First-principles data

compound	symmetry	functional	result
C₁₄H₆CoKN₂O₈	I4₁/a	r2SCAN+rVV10	potassium electric field gradient (V_zz) -0.73 ×10²¹ V/m²; K-site field-gradient asymmetry parameter 0.00; absolute value of eQV_zz/h at the potassium nucleus 1.07 MHz; highest K NQR frequency 0.534 MHz; cobalt electric field gradient (V_zz) -9.15 ×10²¹ V/m²; Co-site field-gradient asymmetry parameter 0.00
RbNaB₂Br₈	R3̄	r2SCAN+rVV10	rubidium electric field gradient (V_zz) -0.38 ×10²¹ V/m²; Rb-site field-gradient asymmetry parameter 0.00; absolute value of eQV_zz/h at the rubidium nucleus 1.21 MHz; highest Rb NQR frequency 0.607 MHz; sodium electric field gradient (V_zz) -0.113 ×10²¹ V/m²; Na-site field-gradient asymmetry parameter 0.00
BaSrMgPd	R3m	r2SCAN+rVV10	barium electric field gradient (V_zz) -3.47 ×10²¹ V/m²; Ba-site field-gradient asymmetry parameter 0.00; absolute value of eQV_zz/h at the barium nucleus 19.8 MHz; highest Ba NQR frequency 9.89 MHz; strontium electric field gradient (V_zz) 0.51 ×10²¹ V/m²; Sr-site field-gradient asymmetry parameter 0.00
Hf₂Ir₃Si	R3̄m	r²SCAN	hafnium electric field gradient (V_zz) 1.25 ×10²¹ V/m²; Hf-site field-gradient asymmetry parameter 0.00; absolute value of eQV_zz/h at the hafnium nucleus 101 MHz; highest Hf NQR frequency 21.7 MHz; silicon electric field gradient (V_zz) -2.36 ×10²¹ V/m²; Si-site field-gradient asymmetry parameter 0.00
Cm₂WN₄	Fddd	r²SCAN	tungsten electric field gradient (V_zz) -28.7 ×10²¹ V/m²; W-site field-gradient asymmetry parameter 0.85; nitrogen electric field gradient (V_zz) -2.29 ×10²¹ V/m²; N-site field-gradient asymmetry parameter 0.79; absolute value of eQV_zz/h at the nitrogen nucleus 1.13 MHz; highest N NQR frequency 1.07 MHz
C₅H₁₂ClNO	P2₁/c	r2SCAN+rVV10	oxygen electric field gradient (V_zz) -16.6 ×10²¹ V/m²; O-site field-gradient asymmetry parameter 0.86; absolute value of eQV_zz/h at the oxygen nucleus 10.3 MHz; highest O NQR frequency 2.79 MHz; nitrogen electric field gradient (V_zz) 1.85 ×10²¹ V/m²; N-site field-gradient asymmetry parameter 0.33
HfZr₂Pd₂	P4/mbm	r²SCAN	hafnium electric field gradient (V_zz) 8.70 ×10²¹ V/m²; Hf-site field-gradient asymmetry parameter 0.00; absolute value of eQV_zz/h at the hafnium nucleus 709 MHz; highest Hf NQR frequency 152 MHz; zirconium electric field gradient (V_zz) 1.69 ×10²¹ V/m²; Zr-site field-gradient asymmetry parameter 0.20
LuNi₂B₂	C2/c	r²SCAN	lutetium electric field gradient (V_zz) 14.8 ×10²¹ V/m²; Lu-site field-gradient asymmetry parameter 0.01; absolute value of eQV_zz/h at the lutetium nucleus 1251 MHz; highest Lu NQR frequency 268 MHz; nickel electric field gradient (V_zz) 2.52 ×10²¹ V/m²; Ni-site field-gradient asymmetry parameter 0.87
SrCaZnSbAs	Cmc21	r2SCAN+rVV10	strontium electric field gradient (V_zz) 4.12 ×10²¹ V/m²; Sr-site field-gradient asymmetry parameter 0.47; absolute value of eQV_zz/h at the strontium nucleus 30.4 MHz; highest Sr NQR frequency 4.97 MHz; calcium electric field gradient (V_zz) -0.78 ×10²¹ V/m²; Ca-site field-gradient asymmetry parameter 0.77
CaCo₅P₃	Cmcm	r²SCAN	calcium electric field gradient (V_zz) -0.20 ×10²¹ V/m²; Ca-site field-gradient asymmetry parameter 0.19; absolute value of eQV_zz/h at the calcium nucleus 0.199 MHz; highest Ca NQR frequency 0.043 MHz
BaPtPuS3	Cmcm	r²SCAN	barium electric field gradient (V_zz) -3.64 ×10²¹ V/m²; Ba-site field-gradient asymmetry parameter 0.24; absolute value of eQV_zz/h at the barium nucleus 20.7 MHz; highest Ba NQR frequency 10.5 MHz
V4AlSn	Cmmm	r²SCAN	aluminum electric field gradient (V_zz) -2.75 ×10²¹ V/m²; Al-site field-gradient asymmetry parameter 0.25; absolute value of eQV_zz/h at the aluminum nucleus 9.73 MHz; highest Al NQR frequency 2.89 MHz; tin electric field gradient (V_zz) -10.1 ×10²¹ V/m²; Sn-site field-gradient asymmetry parameter 0.26
KAg₂SbS₄	I4̄2m	r2SCAN+rVV10	antimony electric field gradient (V_zz) 1.41 ×10²¹ V/m²; Sb-site field-gradient asymmetry parameter 0.00; absolute value of eQV_zz/h at the antimony nucleus 18.5 MHz; highest Sb NQR frequency 5.55 MHz; sulfur electric field gradient (V_zz) 17.6 ×10²¹ V/m²; S-site field-gradient asymmetry parameter 0.58
Sr₂Pd₄Sn₃Ge	P4̄m2	r²SCAN	strontium electric field gradient (V_zz) 0.78 ×10²¹ V/m²; Sr-site field-gradient asymmetry parameter 0.59; absolute value of eQV_zz/h at the strontium nucleus 5.77 MHz; highest Sr NQR frequency 0.934 MHz; germanium electric field gradient (V_zz) -8.43 ×10²¹ V/m²; Ge-site field-gradient asymmetry parameter 0.00
C₄H₁₄F₅InN₂	Ibam	r2SCAN+rVV10	nitrogen electric field gradient (V_zz) 2.60 ×10²¹ V/m²; N-site field-gradient asymmetry parameter 0.67; absolute value of eQV_zz/h at the nitrogen nucleus 1.28 MHz; highest N NQR frequency 1.18 MHz; indium electric field gradient (V_zz) 8.83 ×10²¹ V/m²; In-site field-gradient asymmetry parameter 0.03
K₂UOSe₃	Immm	r2SCAN+rVV10	potassium electric field gradient (V_zz) 0.74 ×10²¹ V/m²; K-site field-gradient asymmetry parameter 0.64; absolute value of eQV_zz/h at the potassium nucleus 1.07 MHz; highest K NQR frequency 0.573 MHz; oxygen electric field gradient (V_zz) 1.78 ×10²¹ V/m²; O-site field-gradient asymmetry parameter 0.98